First-principles data

Task: estimate the PBE result for zirconium-site hafnium (site 4 of 4) in ordered ZrAs₁.₅P₀.₅ in No. 6 (x_Hf = 25%).
Answer: cell length a 6.766 Å, length of lattice vector b 3.668 Å, lattice constant c 9.017 Å, mean dopant-site bond length (CN = 9) 2.824 Å and relative change in mean atomic volume -0.381 %